We ran r2SCAN+rVV10 on the reaction SiCl2(g) + H* → SiHCl2* (insertion in a surface bond) at a surface Si atom on hydrogen-passivated silicon (001) surface with 2×1 periodicity (surface cell area 2.36 nm²) and found that its zero-point vibrational contribution to the activation energy out of the adsorbed precursor state is -0.02 eV, its change in the transition-state energy on including ZPE, versus separated reactants is -0.01 eV, its zero-point vibrational energy (ZPVE) correction to the adsorption energy of the reactant before it reacts is 0.02 eV and its change in zero-point energy from the separated reactants to the product is 0.07 eV.
When the etch step (*O)2HfF2 + HF(g) → (*O)HfF3 + *OH (HF breaking the Hf-O back bond; once the site has reacted with 1 HF; Hf in place of the reacting Si atom; the site also has a dative bond to *OH) on α-cristobalite SiO₂(101) surface with 4.9 single silanols/nm² (1.63 nm² supercell) is calculated with r2SCAN+rVV10 (remark: the saddle covers only part of the step), the barrier ZPE correction (referenced to the adsorbed initial state) is -0.07 eV and the transition-state ZPVE relative to that of the separated reactants is 0.01 eV.